[r2SCAN-D4//ωB97X-D3(BJ)] gas-phase dissociation Se(NH2)(NEt2) → Se(NH2) + NEt2 (remark: not checked against measurements): bond cleavage energy at 0 K = 1.69 eV
[r2SCAN] Si, Pt–Sb complex (PtSi–SbSi), lowest-energy configuration for each charge state (remark: the spin is unsure): algebraically smallest eigenvalue of Pij, the elastic dipole tensor, in the 0 charge state (positive if the crystal expands) = -1.1 eV, median of the three elastic dipole tensor eigenvalues for the defect with charge 0 (positive when the crystal tends to expand) = 6.1 eV, maximum eigenvalue of the elastic dipole tensor Pij for q = 0 (positive = expansive) = 14.7 eV
[HSE06] monoclinic (P21/c) HfO2 with La on 3.12% and Y on 3.12% of cation sites and compensating vacancies on 1.56% of O sites, zero stress, one Hf30LaYO63 special quasirandom structure (SQS): tr(ε^S)/3 (static, relative) = 17.5, smallest eigenvalue of the static εr tensor at zero strain change = 15.1, intermediate principal static dielectric constant (strain-clamped) = 18.2, highest principal static k value at fixed strain = 19.2
[r2SCAN] Bi on Ru's site in amorphous Ru37Ta37N26, mean over sites (remark: not checked against measurements; a learned potential made the glass; only 1 site gave a value; sites were chosen for an easy hop of the host's atom): solute–vacancy binding energy for an adjacent Ru vacancy (positive = attraction) = 0.05 eV
[HSE06 on r2SCAN geometries] glassy Ga2O3, H atom (neighbours Ga at 1.55 Å (which has 5 O); nearest O at 2.29 and 2.46 Å) at interstitial H (charge -1; as H on metal; nearest metals Ga at 1.6 Å, Ga at 2.8 Å, Ga at 2.9 Å, Ga at 3.0 Å and Ga at 3.2 Å) (remark: such values missed their lab check, which had only other elements; a learned potential made the glass; usually not the lowest form at this charge): C_Q(²H) = 0.075 MHz, η (EFG) = 0.08
[DD-PBE0 on HSE06 geometries] MgO, Cr incorporated on the Mg sublattice (CrMg), charge 0, spin 2, about D4h symmetry, nucleus: O with 5 Mg at 2.05 to 2.11 Å and 1 Cr at 2.17 Å, 2.17 Å from the atom with the most spin, mean of 4 alike: ¹⁷O isotropic hyperfine coupling constant = -8.41 MHz, uniaxial hyperfine constant b of the oxygen-17 nucleus (A∥ = a + 2b) = -0.62 MHz, nuclear quadrupole coupling constant of ¹⁷O = -0.21 MHz, site spin magnetisation (Voronoi-cell integration) = 0.054 electrons
[ωB97M-V//ωB97X-D3(BJ)] the gas-phase dissociative electron attachment e⁻ + WO2(NEt2)2 → WO2(NEt2) + NEt2⁻ (remark: not checked against measurements): thermochemical threshold at 0 K = 3.16 eV
[RPBE//rev-vdW-DF2] Ni(CO)4_ad → Ni(CO)3_ad + CO_ad on I-precovered NiSi2(111) (Si-term., 5.2 I_ad/nm²), surface cell area 1.15 nm² (remark: only an estimate, as no saddle converged): Ea,app (from the gas-phase reactant) = 2.60 eV
[HSE06] alpha-Al2O3 (space group R-3c), Ta incorporated on the Al sublattice (TaAl), total magnetic moment 3 μB for q = -1 and 2 μB for q = -2 (remark: such energies were too low in their lab check): E_abs for electron photoemission to the conduction band from q = -2 (vertical) = 2.75 eV, vertical PL energy, valence band hole captured by the defect at q = -2 = 5.36 eV
[CCSD(T)//ωB97X-D3(BJ)] gas-phase NbCl5(OH2) fragmentation yielding NbCl5 and H2O (remark: not checked against measurements): bond cleavage energy at 0 K = 0.65 eV
[RPBE//rev-vdW-DF2] reaction NH* + O* → OH* + N* on Co/Si-terminated CoSi2(110): reaction barrier referenced to the separately adsorbed reactants = 1.56 eV
[r2SCAN+rVV10 on rescaled r2SCAN geometries] hexagonal MoP (space group P-6m2), O in an interstitial position (O_{i}), lowest-energy site, O coordinated by 3 Mo and 6 P, O from H2O with H2 as by-product (remark: not checked against measurements): solution energy without ZPE correction = 2.63 eV, ZPE-corrected solution energy (ZPE from r2SCAN) = 2.42 eV
[DD-r2SCAN] GaAs, Si–Si complex (SiAs–SiAs), lowest-energy configuration for each charge state (remark: the pair may not be bound): relaxation volume (charge state -2, electron reservoir at the VBM) = -0.5 Å³, Ω_rel for q = -2 with EF at the conduction-band minimum = -37.0 Å³, min. slope of formation energy vs. (001) biaxial tensile strain across orientational variants of the defect, q = -2, EF = VBM = 1 meV/%, (dE_f/dε_∥)_max over orientations, (001) biaxial strain, tension positive, q = -2, EF = E_VBM = 4 meV/%, lowest slope of formation energy vs. tensile strain among defect orientations, uniaxial stress along [110], charge -2, Fermi level at the valence band maximum = 0 meV/%, maximum strain derivative of the defect formation energy over orientations, uniaxial tension along [110], charge state -2, Fermi level at the VBM = 2 meV/%
[r2SCAN on HSE06 geometries] tetragonal GeO2, Co incorporated on the Ge sublattice (CoGe), charge 0, spin 1/2, about D2h symmetry, nucleus: O with 3 Ge at 1.87 to 1.91 Å, 3.35 Å from the atom with the most spin, mean of 4 alike (remark: in a test radical the isotropic part was over 25% off the all-electron value): ¹⁷O isotropic hyperfine coupling constant = -0.39 MHz, uniaxial hyperfine constant b of the oxygen-17 nucleus (A∥ = a + 2b) = -0.69 MHz
[HSE06 ΔSCF] Al0.25Ga0.75N/Si3N4 heterostructure formed on the polar surfaces of Al0.25Ga0.75N, N atom (bonded to 1 H at 1.02 Å and 2 Si at 1.69 to 1.72 Å; 2.8 Å from the defect's centre; 2.8 Å into the amorphous Si3N4 from the interface at the metal face (0001) of Al0.25Ga0.75N) at an N dangling bond (backed by two Si and one Ga) (charge -1; 1.1 Å into the amorphous Si3N4 from the interface at the metal face (0001) of Al0.25Ga0.75N) in a stack (remark: atoms' shifts narrowly missed their lab check; one small model of the interface): N 1s binding energy shift with respect to the same atom without the defect = -0.81 eV
[RPBE//rev-vdW-DF2] reaction HCl* → Cl* + H* on Ru/Si-terminated CsCl-type RuSi(110) precovered with 6.2 P per nm², surface cell area 0.97 nm²: transition-state energy relative to the adsorbed reactant = 0.44 eV, Ea,app (from the gas-phase reactant) = 0.54 eV
[HSE06] low quartz (SiO2), C–K complex (C_{O}–K_{i}), charge +1, spin 1, about C1 symmetry, nucleus: Si with 4 O at 1.61 to 1.62 Å, 4.32 Å from the atom with the most spin (remark: the isotropic part lacks core polarization): isotropic HFCC of ²⁹Si = -3.90 MHz, b(²⁹Si) (A∥ = a + 2b) = -0.45 MHz
[TASK] interstitially incorporated H close to where the Al2O3 film meets the 4H-SiC(0001) substrate, 4.6 Å into the amorphous Al2O3 from interface 2, the C face, (000-1), of 4H-SiC against Al2O3, bonded to 1 O at charge +1, bonded to 1 O at charge -1 (remark: one site in one model; includes a wider rearrangement of the stack; involves a charge that breaks a bond of the interface's own; the H stays a proton, with its electrons on the stack's own atoms; not converged with the cell's size; its depth differs with its charge; the same calculation in HSE06 missed its lab check): thermodynamic transition level ε(+1/-1) relative to the 4H-SiC valence band maximum = 0.03 eV
[r2SCAN ΔSCF on r2SCAN+rVV10 geometries] bare C54-TiSi2(001), N atom (bonded to 2 C and Ta) of intact adsorbed Ta(NtBu)(NEt2)3, coverage 0.64 per nm² (remark: its lab check passed, but had no case like this; the thin slab distorts; the surface is metastable, as it has a lower form; partly dissociated, with a bond stretched by over 18%; at best metastable, as a reacted form is lower; a bond of the surface opens; a charge-transfer final state, so the main line may lie higher): N 1s core-level binding energy (CLBE, Fermi-level reference, aligned to one measured peak) = 397.97 eV
[r2SCAN+rVV10] clean (0001) surface of ruthenium, band of the symmetric C-H stretch of CH2 bonded to N and Ru (mixed with the symmetric C-H stretch of CH3 bonded to N; one mode per cell) at the reacting site after the step NMe2* → MeN=CH2* + H* (earlier: NMe2 is adsorbed alone), cell area 1.0 nm² (remark: such values missed their lab check in r2SCAN+rVV10; the product may have lower forms): harmonic frequency ω = 2936 1/cm, ν_anh (Morse estimate) = 2796 1/cm, harmonic wavenumber with deuterium substituted for hydrogen = 2123 1/cm
[HSE06 on r2SCAN geometries] amorphous ternary oxide containing indium and gallium in a mole ratio of 3 to 1, O atom (bonded to 1 In and 2 Ga; 3.04 Å from the defect) at interstitial H (charge +1; as a hydroxyl; nearest metals Ga at 2.4 Å, In at 2.6 Å, In at 2.7 Å, In at 3.4 Å and In at 3.6 Å) (remark: such values missed their lab check; a learned potential made the glass): NQCC C_Q for ¹⁷O = 4.89 MHz
[r2SCAN-D4/SMD//B3LYP-D4] aqueous cleavage of the Si-C bond of SiF3-CH2F (a cluster model of a low-k film, as made or after a plasma) by acid hydrolysis with H3O⁺, associative pathway, 3 additional explicit waters, etchant concentration 1 mol/L (remark: this method missed its lab check; probably too high, as the hydronium must stay beside the bond): largest free energy barrier at 25 °C measured from the reactants or any preceding minimum = 147.5 kJ/mol, base-10 logarithm of the per-bond Eyring rate in s⁻¹ at 25 °C and an etchant concentration of 1 mol L⁻¹ = -13.1
[HSE06] missing O atom with S added, near the boundary of amorphous SiO2 on amorphous InGaZnO4, d_int = 6.4 Å (in a-InGaZnO4, from interface #1) (remark: one site in one model): net spin magnetic moment in charge state +4 = 0.00 μ_B, nearest-neighbor distance of the S atom, to O, charge state +4 = 1.549 Å, Q(S) from IAO analysis, charge state +4 = 1.09 e
[optB88-vdW on rev-vdW-DF2 geometries] (111) face of bare platinum, ordered monolayer of the sulfonic acid C4H10O3S (R-SO3H → RSO3* + ½ H2, R = butyl), 4.28 molecules per square nanometre, with 2 in the computational cell (remark: not checked against measurements; noisy by about 0.05 eV): work function of the bare surface = 5.99 eV
[transition-state theory with Eckart tunneling on ωB97M-V//ωB97X-D3(BJ)] gas-phase ligand-exchange reaction BBr3 + GeH4 → BHBr2 + GeH3Br (remark: not checked against measurements): log₁₀ of the rate coefficient in cm³ molecule⁻¹ s⁻¹ at 100 °C in the high-pressure limit = -25.9, log₁₀ of the rate coefficient in cm³ molecule⁻¹ s⁻¹ at 200 °C in the high-pressure limit = -23.2, log₁₀ of the rate coefficient in cm³ molecule⁻¹ s⁻¹ at 300 °C in the high-pressure limit = -21.4, log₁₀ of the rate coefficient in cm³ molecule⁻¹ s⁻¹ at 400 °C in the high-pressure limit = -20.1
[HSE06 on r2SCAN+rVV10 geometries] Pca2_1 HfO2 (010) slab in vacuum (6 cation layers), polar c axis, coverage of 2 NH3 per 26 Å² on each face (remark: not checked against measurements; the bare film is only metastable): average adsorption energy E_ads per NH3 molecule, referenced to the clean slab (negative if favourable) = -1.082 eV
[ωB97M-V//ωB97X-D3(BJ)] gas-phase dissociation Ni(Me-amd)2⁺ → Ni(Me-amd) + Me-amd⁺ (rearranged), Me-amd: N,N'-dimethylacetamidinato (remark: not checked against measurements): dissociation energy D_0 = 5.27 eV
[r2SCAN] cubic Al (space group Fm-3m), Ar in an interstitial position (Ar_{i}), Ar kicks one Al atom off its site and occupies it, Ar pressure of 1 bar, assuming no compound formation (remark: not checked against measurements; the small cell strains the interstitial, raising its energy): log₁₀ solubility of Ar (Ar/host atomic ratio) at 100 °C = -119.2, log₁₀ solubility of Ar (Ar/host atomic ratio) at 400 °C = -68.5, log₁₀ solubility of Ar (Ar/host atomic ratio) at 800 °C = -44.9
[PBEsol ΔSCF on r2SCAN+rVV10 geometries] bare (10-10) face of AlN, surface Al atom (bonded to 3 N, and to F of the adsorbate; 0.8 Å below the adsorbate-free surface's top heavy atom; one of 3 alike) beside reacted F2 (split into 2 × F (on Al)), 1.08 nm⁻² coverage (remark: its lab check passed, but had no case like this; other products may be lower): Al 2p3/2 BE shift from the substrate signal = 0.62 eV
[PBE0-D3(BJ) on r2SCAN+rVV10 geometries] amorphous SiOₓ with x = 1.75 (modelled as Si40O70), one triplet O2 molecule, at one cell's bottleneck, in a ring of 7 Si and 7 O atoms, centred 1.99 Å from the nearest atom of the undisturbed glass, closest contact O to O 2.49 Å (remark: not checked against measurements; the glass is a bond-switching model; the search can miss sites where the gas takes an electron or reacts): overall permeation barrier along the optimal minimum-energy path (MEP) through the glass, referenced to the isolated gas species = 0.91 eV, migration barrier from the lowest-energy site to the highest saddle point on the most favorable path through the glass = 1.15 eV
[r2SCAN] tetragonal TiAl (space group P4/mmm), L1_0 phase under (100) equibiaxial tension with the out-of-plane stress relaxed (remark: run without spin, though a magnetic state lies lower at the highest stress): out-of-plane strain at 10% biaxial strain = -11.8 %, out-of-plane strain at 10.5% biaxial strain = -12.6 %, out-of-plane strain at 11% biaxial strain = -13.6 %, out-of-plane strain at 12% biaxial strain = -16.6 %
[DD-r2SCAN] monoclinic ZrO2 (space group P2_1/c), Ba incorporated on the Zr sublattice (BaZr), total magnetic moment 1 μB for q = +1 and 0 μB for q = 0 (remark: the same atoms are lower as another defect; from an extrapolated curve; such values missed their lab check): relaxation energy in charge state +1, from the equilibrium geometry of charge state 0 = 1.24 eV, HR factor, q = +1, starting at the q = 0 geometry = 29